1. gas-phase reaction AlH2(Me-amd) → AlH + HMe-amd, HMe-amd: N,N'-dimethylacetamidine, Me-amd: N,N'-dimethylacetamidinate: transition-state theory on ωB97M(2)//PBE0-D3(BJ) with Lindemann falloff (remark: the same calculation in ωB97M-V missed its lab check on main-group rates; the saddle lies below the separated products; a bond opens before this saddle, over an unknown barrier) log10 of an upper bound on the rate constant in s⁻¹ (300 °C, in 100 Pa of N2) -11.4
2. gas-phase reaction Sc(N(CH3)2)3 → Sc(CH3NCH2)(N(CH3)2) + HN(CH3)2: transition-state theory on CCSD(T)//PBE0-D3(BJ) with Lindemann falloff (remark: the same calculation in ωB97M-V missed its lab check on main-group rates; the saddle lies below the separated products) log10 of an upper bound on the rate constant in s⁻¹ (300 °C, in 100 Pa of N2) -4.1
3. gas-phase reaction WOI → WO + I: a collision-limit estimate on ωB97M(2)//PBE0-D3(BJ) with Lindemann falloff (remark: not checked against measurements; spin-orbit coupling is treated only roughly; a ground state's spin is unsure) log10 of an upper bound on the rate constant in s⁻¹ (300 °C, in 100 Pa of N2) -18.2
4. the gas-phase reaction SiCl2 → SiCl + Cl: a collision-limit estimate on ωB97M-V//PBE0-D3(BJ) with Lindemann falloff (remark: not checked against measurements) log10 of an upper bound on the rate constant in s⁻¹ (300 °C, in 100 Pa of N2) -30.2
5. the gas-phase reaction AlCl → Al + Cl: a collision-limit estimate on r2SCAN-D4//PBE0-D3(BJ) with Lindemann falloff (remark: not checked against measurements) log10 of an upper bound on the rate constant in s⁻¹ (300 °C, in 100 Pa of N2) -38.5
6. gas-phase reaction CH3CHCO → CH3CH + CO: a collision-limit estimate on r2SCAN-D4//PBE0-D3(BJ) with Lindemann falloff (remark: not checked against measurements; the products need a change of spin) log10 of an upper bound on the rate constant in s⁻¹ (300 °C, in 100 Pa of N2) -11.4
7. the gas-phase reaction NbOCl3 → NbOCl2 + Cl: a collision-limit estimate on ωB97M-V//PBE0-D3(BJ) with Lindemann falloff (remark: not checked against measurements) log10 of an upper bound on the rate constant in s⁻¹ (300 °C, in 100 Pa of N2) -22.4
8. gas-phase reaction CoCp2 → CoCp + Cp: a collision-limit estimate on ωB97M(2)//PBE0-D3(BJ) with Lindemann falloff (remark: not checked against measurements; far from the other functionals; a ground state's spin is unsure) log10 of an upper bound on the rate constant in s⁻¹ (300 °C, in 100 Pa of N2) -21.5